## amorphous InGaZnO4 of low density (5.53 g/cm³), H atom (of a hydroxyl; nearest O at 1.010 and 1.62 Å; its O has Ga at 1.89 Å (which has 4 O), In at 2.16 Å (6 O)) at interstitial H (charge -1; as a hydroxyl; nearest metals Ga at 2.3 Å, Zn at 2.6 Å, In at 2.8 Å, In at 2.8 Å and Zn at 2.9 Å)
LAK on r²SCAN geometries results
remark: such values missed their lab check, which had only other elements; a learned potential made the glass; it may ionize in a larger cell; metals trap two of the electrons, and in HSE06 such forms are almost never as stable as charge +1; includes a lasting rearrangement of the glass
²H quadrupolar coupling constant (C_Q): 0.167 MHz
quadrupolar asymmetry parameter ηQ: 0.12